Within transition-state theory on ωB97M-V//r2SCAN+rVV10, the reaction Mo(CO)6 → Mo(CO)5* + CO on hydrogen-passivated Si0.5Ge0.5(100)-(2×1) surface with a single H on every dimer atom (at a gas pressure of 10 Pa, in a 1.22 nm² simulation cell) (remark: r2SCAN+rVV10 missed its lab check on sticking probabilities; one random arrangement of the alloy) is found to have a log10 of the net rate per site in s⁻¹ at 150 °C, for this reaction in the absence of competing ones of -9.8, a log10 of the net rate per site in s⁻¹ at 250 °C, for this reaction in the absence of competing ones of -7.7, a log10 of the net rate per site in s⁻¹ at 350 °C, for this reaction in the absence of competing ones of -6.3 and a log10 of the net rate per site in s⁻¹ at 450 °C, for this reaction in the absence of competing ones of -5.3.

Within transition-state theory on HSE06-D3(BJ)//r2SCAN+rVV10, the reaction C4H10O3P* + H2O → BuPO3H2 + OH* at a full inhibitor layer of butylphosphonic acid (bound by BuPO3H2 + OH* → PC4H10O3* + H2O; 3.3 per nm²) on amorphous HfO2 film surface with an areal OH density of 6.7/nm² (at a gas pressure of 10 Pa, in a 1.19 nm² simulation cell) (remark: r2SCAN+rVV10 missed its lab check on layers' densities and losses; includes a rearrangement of the surface; one patch of a glass that a learned potential made; the loss may only thin the layer; the saddle may be that of another motion) is found to have a log10 of the net rate per site in s⁻¹ at 150 °C, for this reaction in the absence of competing ones of -18.3, a log10 of the net rate per site in s⁻¹ at 250 °C, for this reaction in the absence of competing ones of -13.0, a log10 of the net rate per site in s⁻¹ at 350 °C, for this reaction in the absence of competing ones of -9.4 and a log10 of the net rate per site in s⁻¹ at 450 °C, for this reaction in the absence of competing ones of -6.8.

cyclo-[CH(SiH)CHCHCHCH] on Si-terminated NiSi2(111) was studied in RPBE//rev-vdW-DF2 (remark: the same calculation in rev-vdW-DF2 missed its lab check), where its formation energy w.r.t. SiH4(g) + CH4(g) + H2(g) equals 6.53 eV.

Within CCSD(T)//ωB97X-D3(BJ), the gas-phase ion-pair dissociation e⁻ + GaCl2I → GaCl2⁺ + I⁻ + e⁻ (remark: not checked against measurements) is found to have a thermodynamic energy threshold E_thr at 0 K of 8.09 eV.

an isolated system of one neutral xenon atom and one neutral tantalum atom (most stable electronic state found) was studied in scalar-relativistic r2SCAN, where its energy gap between the two lowest electronic configurations found at 0.45 Å equals 0.84 eV, its energy gap between the two lowest electronic configurations found at 0.5 Å equals 0.86 eV, its energy gap between the two lowest electronic configurations found at 0.7 Å equals 0.47 eV, its energy gap between the two lowest electronic configurations found at 0.8 Å equals 0.76 eV, its energy gap between the two lowest electronic configurations found at 0.9 Å equals 0.34 eV and its energy gap between the two lowest electronic configurations found at 1 Å equals 0.55 eV.

Within DD-PBE0, one added water molecule (whole or as two hydroxyls) in amorphous In-Ga oxide (In:Ga = 1:5) (at a site beside a void where it rests at charge 0 as two hydroxyls, with O bonded to Ga at 1.88 Å, Ga at 1.90 Å, and O bonded to Ga at 1.96 Å, Ga at 2.10 Å) (remark: a learned potential made the glass; not checked against measurements, and a related check on crystals missed; one site in one model) is found to have an E(2 OH) − E(intact molecule) of -0.32 eV.

an intermediate in the gas-phase ligand-exchange reaction AlCl3 + AlH(CH3)2 → AlHCl2 + Al(CH3)2Cl (spin multiplicity 1, containing both the breaking and the forming bonds) was studied in ωB97M-V//ωB97X-D3(BJ) (remark: not checked against measurements), where its H_rel (298 K, separated reactants as zero) equals -144.9 kJ/mol.

Within r2SCAN on PBEsol geometries, randomly placed Si vacancies in PtSi (space group Pnma) (3.0 defects per 100 lattice sites, i.e. 6% of the Si sublattice) (remark: the perfect host distorts too) is found to have an estimated relative weight of Si states in the Fermi-level PDOS of 20 % and an estimated relative weight of Pt states in the Fermi-level PDOS of 80 %.

One CO molecule in low-density amorphous SiO2 (most favorable site in one cell, center to nearest glass atom 3.31 Å before insertion, shortest contact after insertion 3.21 Å for C–O) was studied in PBE0-D3(BJ) on r2SCAN+rVV10 geometries (remark: not checked against measurements; the glass is a bond-switching model), where its incorporation energy relative to the isolated gas species (negative if bound) equals -0.34 eV.

Within ωB97M-V//PBE0-D3(BJ), the gas-phase reaction Ba(tfac)2 → Ba(tfac) + tfac (tfac: trifluoroacetylacetonato) (remark: not checked against measurements) is found to have a BDE_298 of 496.0 kJ/mol, a Gibbs energy change on reaction at 298 K and 1 bar of 442 kJ/mol, a Gibbs energy change on reaction at 500 K and 1 bar of 400 kJ/mol and a Gibbs energy change on reaction at 700 K and 1 bar of 358 kJ/mol.

the gas-phase reaction AlClF2 → AlClF + F was studied in ωB97M-V//PBE0-D3(BJ) (remark: not checked against measurements), where its reaction enthalpy at 298 K equals 643.4 kJ/mol.

the reaction iPr-amd* → CH3CH(CH3)NCCH3* + CH3CH(CH3)N* on Al-terminated θ-CuAl2(001) (iPr-amd: N,N'-diisopropylacetamidinate) was studied in rev-vdW-DF2 (remark: this method missed its lab check), where its forward activation barrier from the adsorbed reactant equals 0.38 eV.